[HSE06@PBE] Ba4SnZr5O15 in Cmmm: calculated energy gap = 4.27 eV
[DFT (PBEsol)] Cd₃Mg₃S₅Se in Pmm2: mass per unit volume = 4.705 g/cm³, average nearest-neighbor distance = 2.626 Å, unit cell dimension a = 3.780 Å, b = 5.341 Å, unit-cell edge length c = 11.35 Å, mean bond length between the Mg site and its 6 nearest neighbours = 2.654 Å
[PBEsol0] AgAlCl₄ (silver tetrachloroaluminate) in P-42c: calculated energy gap = 5.69 eV
[PBE0@PBE] Al4Te2SeS in P3m1, +1.6% biaxial strain in the (0001) plane: calculated smallest direct gap = 2.223 eV
[r2SCAN meta-GGA] Ga3AlSb4 in P3m1: lowest optical phonon frequency at Γ (imaginary shown as negative) = 40.14 cm-1
[PET-OMat-S (machine-learned potential)] Mn3FeCo12 in P4/mmm: formation energy from the elements = 0.04 eV/atom
[PET-OMat-S (machine-learned potential)] ordered Ga₀.₅Al₀.₅Sb₀.₂₅P₀.₂₅As₀.₅ in C2: total energy with respect to the Fmm2-ordered phase = 8.510 meV per atom
[GW (G0W0 from PBE)] SnPtS₃Se in P3m1, biaxial ε∥ = -2.4%, (0001) plane: calculated energy gap = 1.12 eV